Computed values

| formula | symmetry | system | method | remark | substitution energy [eV] |
|---|---|---|---|---|---|
| foordite tin niobate | - | Ta_Nb center, substituted fraction x = 1/8 | OFR2 | doubtful: it includes the strain energy of another functional's geometry | -0.50 |
| Cu₂PdGeSe₄ | I-42m | Sb_Se center, substituted fraction x = 1/16 | SevenNet-0 (machine-learned potential) | - | 0.55 |
| PdNiGe | P4/nmm | Pb_Pd center, substituted fraction x = 1/8 | DFT (LDA) | doubtful: it includes the strain energy of another functional's geometry | 3.57 |
| In₅Ga₂P₅As₂ | Imm2 | Si_As center (next to 4 In), substituted fraction x = 1/4 | DFT-HSE06 | doubtful: the cell isn't fully relaxed | 1.85 |
| CuNb2O6 | P-1 | Ag substituting for Cu, 1 in 4 | DFT-HSE06 | not the ground state | 1.61 |
| WC-type niobium mononitride | - | Mo_Nb center, substituted fraction x = 1/18 | vdW-DF2 | - | 1.36 |
| ordered Rb₀.₅K₀.₅AgTe | P-3m1 | Pb_Ag center, substituted fraction x = 1/8 | DFT-r2SCAN | - | 1.18 |
| tetragonal spinel GeCu₂O₄ | - | Nb_Cu center, substituted fraction x = 1/8 | PET-OMat-S (machine-learned potential) | - | -4.19 |
| ordered Ga₀.₂Al₀.₈P₀.₂As₀.₈ | P1 | Sb_As center (site 4 of 4), substituted fraction x = 1/12 | DFT-r2SCAN | - | 1.01 |
| Ta₂CrFe | Fm-3m | Cu_Fe center, substituted fraction x = 1/8 | DFT-PBEsol | - | 1.10 |
| Ca₂Pt₃PdAl₄ | P-4m2 | Ir_Pt center (4-fold site), substituted fraction x = 1/12 | DFT-PBEsol | - | 0.58 |
| La₃YPt₈ | Cm | Ba_La center (next to 4 La and 12 Pt), substituted fraction x = 1/9 | DFT-PBEsol | - | 0.92 |
| layered perovskite distrontium ruthenate | I4/mmm | P_O center (next to 1 Ru), substituted fraction x = 1/20 | DFT-HSE06 | - | 5.20 |
| Hf5Sn3 | P63/mcm | Zr substituting for Hf (8-fold site), 1 in 20 | PET-OMat-S (machine-learned potential) | - | -0.29 |
| Rh₁₀GeAs₄ | C2/m | Ag_Rh center (site 4 of 5), substituted fraction x = 1/30 | DFT-HSE06 | - | 1.06 |
| MgPbSnS3 | P3m1 | Ge substituting for Sn, 1 in 4 | DFT-r2SCAN | - | 0.48 |
| La₂PtGe₃ | Pmm2 | Lu_La center (next to 10 Ge and 2 Pt), substituted fraction x = 1/8 | r2SCAN-L | doubtful: it includes the strain energy of another functional's geometry | 0.98 |
| CrRh₃ | Pm-3m | Fe_Rh center, substituted fraction x = 1/24 | DFT-r2SCAN | doubtful: two programs disagree under PBEsol | 0.52 |
| MoAgCl₆ | R-3 | Ta_Mo center, substituted fraction x = 1/4 | DFT-r2SCAN | - | -3.27 |
| BaCu8P4 | P-1 | Zn substituting for Cu (11-fold site), 1 in 16 | optPBE-vdW | doubtful: it includes the strain energy of another functional's geometry | 0.06 |
| GaAlO3 | Cm | Cl substituting for O (site 1 of 9), 1 in 27 | DFT-r2SCAN | - | 8.58 |
| ScZrN | P3m1 | C_N center, substituted fraction x = 1/9 | DFT-r2SCAN | - | 2.07 |
| TiPt₃Te₈ | P-3m1 | Sb_Pt center (site 1 of 2), substituted fraction x = 1/12 | rev-vdW-DF2 | doubtful: it includes the strain energy of another functional's geometry | 1.35 |
| ordered Cd₀.₅Hg₀.₅Te | P3m1 | Zn_Hg center (site 2 of 2), substituted fraction x = 1/8 | DFT-r2SCAN | - | -0.65 |
| Ba₂RuFeO₆ | Fm-3m | Ir_Fe center, substituted fraction x = 1/4 | vdW-DF-C09 | not the ground state; doubtful: it includes the strain energy of another functional's geometry | 1.95 |
| V6PtIn | Pm-3 | Au substituting for Pt, 1 in 4 | r2SCAN+D3(BJ)+SOC | doubtful: it includes the strain energy of another functional's geometry | 1.50 |
| TiWMo₂Co₁₂ | P-6m2 | Ta_Mo center, substituted fraction x = 1/6 | DFT-PBEsol | - | -0.67 |
| YCu₂Al₃ | P6/mmm | Ca_Y center, substituted fraction x = 1/6 | PET-OMAD-S (machine-learned potential) | - | 0.78 |
| Pt3Se4Te2 | R3 | Br substituting for Te (site 2 of 2), 1 in 8 | DFT (LDA) | doubtful: it includes the strain energy of another functional's geometry | -0.02 |
| delafossite copper indium oxide | - | Bi_Cu center, substituted fraction x = 1/7 | GAM | - | 1.23 |
| ordered Ga₀.₅Al₀.₅P₀.₂₅As₀.₇₅ | Fmm2 | Si_As center (site 1 of 2), substituted fraction x = 1/12 | DFT-PBEsol | - | 1.76 |
| epsilon-indium monoselenide | P-6m2 | Cd_Se center (site 1 of 2), substituted fraction x = 1/16 | r2SCAN+rVV10 | doubtful: it includes the strain energy of another functional's geometry | 2.77 |